r2SCAN predicts that orthorhombic Mo3Cr2MnB4 [No. 38] has a plasma frequency of 2.20 eV, an rms electron group velocity at EF of 2.04 ×10⁵ m/s, a ρ·λ of 23.1 ×10⁻¹⁶ Ω m², a minimum plasma energy ħω_p of 1.90 eV, a highest plasma frequency ωp in any direction of 2.43 eV and a ρλ product along the best axis of 19.1 ×10⁻¹⁶ Ω m².
r2SCAN gives trigonal ScAgAu2Al2 [No. 164] a plasma frequency of 5.44 eV, an rms electron group velocity at EF of 6.81 ×10⁵ m/s, a ρ·λ of 11.9 ×10⁻¹⁶ Ω m², a minimum plasma energy ħω_p of 5.36 eV, a highest plasma frequency ωp in any direction of 5.60 eV and a ρλ product along the best axis of 11.8 ×10⁻¹⁶ Ω m².
r2SCAN predicts that hexagonal ordered RhZn2Ge0.5Si0.5 [No. 187] has a plasma frequency of 5.76 eV, an rms electron group velocity at EF of 10.5 ×10⁵ m/s, a ρ·λ of 16.0 ×10⁻¹⁶ Ω m², a minimum plasma energy ħω_p of 2.31 eV, a highest plasma frequency ωp in any direction of 6.87 eV and a ρλ product along the best axis of 11.4 ×10⁻¹⁶ Ω m².
r2SCAN gives trigonal Sc3HfAl8 [No. 156] a plasma frequency of 3.07 eV, an rms electron group velocity at EF of 3.64 ×10⁵ m/s, a ρ·λ of 20.3 ×10⁻¹⁶ Ω m², a minimum plasma energy ħω_p of 2.52 eV, a highest plasma frequency ωp in any direction of 3.31 eV and a ρλ product along the best axis of 17.3 ×10⁻¹⁶ Ω m².
r2SCAN predicts that Ti4NbCo5 [P4/mmm] has a plasma frequency of 3.80 eV, an rms electron group velocity at EF of 3.46 ×10⁵ m/s, a ρ·λ of 13.9 ×10⁻¹⁶ Ω m², a minimum plasma energy ħω_p of 2.84 eV, a highest plasma frequency ωp in any direction of 4.19 eV and a ρλ product along the best axis of 11.6 ×10⁻¹⁶ Ω m².
r2SCAN predicts that LiAu5 [Cmmm] has a plasma frequency of 6.83 eV, an rms electron group velocity at EF of 10.9 ×10⁵ m/s, a ρ·λ of 12.4 ×10⁻¹⁶ Ω m², a minimum plasma energy ħω_p of 6.58 eV, a highest plasma frequency ωp in any direction of 7.05 eV and a ρλ product along the best axis of 11.8 ×10⁻¹⁶ Ω m².
r2SCAN predicts that TiPtCuZn [F-43m] has a plasma frequency of 4.16 eV, an rms electron group velocity at EF of 3.67 ×10⁵ m/s and a ρ·λ of 10.6 ×10⁻¹⁶ Ω m².
r2SCAN predicts that tetragonal Ni2PtGe [No. 123] has a plasma frequency of 2.57 eV, an rms electron group velocity at EF of 3.00 ×10⁵ m/s, a ρ·λ of 23.0 ×10⁻¹⁶ Ω m², a minimum plasma energy ħω_p of 2.41 eV, a highest plasma frequency ωp in any direction of 2.64 eV and a ρλ product along the best axis of 22.6 ×10⁻¹⁶ Ω m².
r2SCAN predicts that hexagonal Ca3AuIn3Sn2 [No. 189] has a plasma frequency of 2.96 eV, an rms electron group velocity at EF of 6.77 ×10⁵ m/s, a ρ·λ of 39.4 ×10⁻¹⁶ Ω m², a minimum plasma energy ħω_p of 2.83 eV, a highest plasma frequency ωp in any direction of 3.19 eV and a ρλ product along the best axis of 32.0 ×10⁻¹⁶ Ω m².
r2SCAN predicts that monoclinic FrCo5Se8 [No. 12] has a plasma frequency of 0.39 eV, an rms electron group velocity at EF of 1.41 ×10⁵ m/s, a ρ·λ of 508 ×10⁻¹⁶ Ω m², a minimum plasma energy ħω_p of 0.33 eV, a highest plasma frequency ωp in any direction of 0.44 eV and a ρλ product along the best axis of 408 ×10⁻¹⁶ Ω m².
r2SCAN gives monoclinic Sc2FeCoGa4 [No. 6] a plasma frequency of 1.84 eV, an rms electron group velocity at EF of 2.21 ×10⁵ m/s, a ρ·λ of 35.7 ×10⁻¹⁶ Ω m², a minimum plasma energy ħω_p of 1.16 eV, a highest plasma frequency ωp in any direction of 2.69 eV and a ρλ product along the best axis of 17.5 ×10⁻¹⁶ Ω m².
r2SCAN predicts that tetragonal V4MnRu3 [No. 123] has a plasma frequency of 4.83 eV, an rms electron group velocity at EF of 3.72 ×10⁵ m/s, a ρ·λ of 8.48 ×10⁻¹⁶ Ω m², a minimum plasma energy ħω_p of 3.94 eV, a highest plasma frequency ωp in any direction of 5.21 eV and a ρλ product along the best axis of 7.18 ×10⁻¹⁶ Ω m².